Task: estimate the DFT-r2SCAN result for the Σ3 (112) symmetric tilt grain boundary about the [1-10] axis in CsCl-type NiAl, with Sn substituting for Al (solute coverage 4.98 atoms/nm²).
Answer: shortest tin-nickel distance 2.48 Å, shortest tin-aluminum distance 2.98 Å, net Bader charge of the Sn solute atom 0.19 e and expansion normal to the boundary relative to the clean boundary 0.22 Å